Calculated properties

compound, symmetry, system, functional, remark, result
m-phase HfO2(001) contacted on both sides by TaC(001), -, Hf atom (bonded to 4 O at 2.02 to 2.18 Å and 1 C at 2.34 Å; 1.8 Å from the defect's centre; 2.4 Å into the monoclinic HfO2(001) from the electrode's outer plane) at an O vacancy (2.1 Å into the monoclinic HfO2(001) from the electrode's outer plane) in a stack, LAK ΔSCF on r²SCAN geometries, "atoms' shifts narrowly missed their lab check; one small model of the interface; the stack has a lower, rebuilt form; atoms move off their sites; the oxide's binding energies are probably too high", offset of the solid's Fermi-referenced Hf 4f binding energy from the vacuum-referenced Hf 4f ionization energy of gaseous HfF4 -8.95 eV
amorphous In-Zn oxide (In:Zn = 1:3), -, "O atom (neighbours Zn at 1.86 Å (which has 3 O), Zn at 1.95 Å (4 O), Zn at 2.02 Å (4 O), Zn at 2.12 Å (5 O); 2.69 Å from the defect) at an O vacancy (charge +2; the missing O was bonded to 1 In and 3 Zn; nearest metals Zn at 2.2 Å, Zn at 2.4 Å, Zn at 2.4 Å, In at 2.6 Å and Zn at 3.1 Å)", LAK on r²SCAN geometries, such values missed their lab check; a learned potential made the glass, oxygen-17 quadrupolar coupling C_Q 3.32 MHz; asymmetry parameter η of the electric field gradient tensor 0.74
(10-10) surface of GaN with one NH2 group bonded to each outermost gallium and one hydrogen atom to each outermost nitrogen, -, "band of the Si-N stretch of NH bonded to Ga and Si (mixed with the skeletal bend at Si bonded to three C and N; one mode per cell) at the reacting site after the step N-H* + SiMe3(NMe2) → N-SiMe3* + HNMe2, 1.0 nm² cell", rev-vdW-DF2, the product may have lower forms, mean internuclear distance r of the bonds taking part in the stretch 1.751 angstrom
N6Ta5, P63/mcm, palladium in an interstitial position (Pd_i), optB86b-vdW on r²SCAN geometries, not checked against measurements, heat of solution of Pd from bulk palladium 3.96 eV
"reconstructed clean monoclinic HfO2(001) in which each replaced O then gave way to 2 Cl, at 0.9 per nm²", -, "recoil ejection of Cl from the surface, kick along the outward normal to the Cl atom, which has 1 Cl-Hf bond to the surface and is outermost, 1.06 nm² cell at 0 K, one trajectory after a recoil of 6.837 eV", r²SCAN molecular dynamics, the fragment may still share charge with the slab where its flight was stopped, kinetic energy of the chlorine atom's motion normal to the surface at 82.98 fs into the trajectory 1.65 eV
W(NH2)3Cl3 + NH3 → W(NH2)4Cl2 + HCl protolysis transition state in the gas phase, -, "singlet path, step 2 of 2", ωB97X-D3(BJ), -, d(H–Cl) for the bond formed by the reaction 1.29 angstrom; Mayer bond order for the hydrogen–chlorine bond established in the course of the reaction 0.93
"thermal ALD of TiAl on Al-terminated γ-TiAl(110) from Ti(N(CH3)2)3Cp, then AlH3(N(CH3)3)", -, "doses: 10 Pa for 2 s then 100 Pa for 10 s, with 5 s purges", a mean-field microkinetic model on r²SCAN+rVV10//rev-vdW-DF2 (worse than guessing on published processes), "this model missed its lab check; the model has no sink for the precursor's carbon, so any that stays limits growth; some by-products' volatility is assumed; saturation is unsure, as dense layers rebuild the surface; the slab's lower magnetic state isn't used; the cycles deposit an excess of the co-reactant's metal, off the film's composition, with solid AlN favoured; the co-reactant alone keeps depositing its own metal; not yet steady", net number of Al atoms deposited per unit area per cycle at 300 °C 81 atoms/nm²; net number of Ti atoms deposited per unit area per cycle at 300 °C 0.19 atoms/nm²
CuAu-I ordered In0.5Ga0.5As, -, "carbon–hydrogen defect pair (C_As–H_i), In and Ga in alternate (001) planes (the real alloy is mostly random), charge 0, Cs symmetry", RPBE at r²SCAN's lattice, the structure may be metastable in r2SCAN, defect bond length d_C-H from a single-k-point calculation in the 64-site supercell 1.111 angstrom